Calculated properties

compound  system  method  Si-N bond distance (bond to the leaving group) [Å]  unsigned wavenumber of the imaginary mode [cm⁻¹]
second transition state in the aqueous cleavage of the Si-N bond of Si(OSiH3)2(NH2)-NHSiH3 (a cluster model of silicon oxynitride) by OH⁻  3 further explicit waters, etchant at 1 mol/L, associative path; at this point: H transfer  B3LYP-D4/C-PCM  1.961  1054
the fifth transition state in the aqueous cleavage of the Si-N bond of Si(NH2)2F-NHSiH3 (a cluster model of silicon nitride) by H3PO4  3 further explicit waters, etchant at 1 mol/L, associative path; at this point: Si-N breaks  B3LYP-D4/C-PCM  3.173  42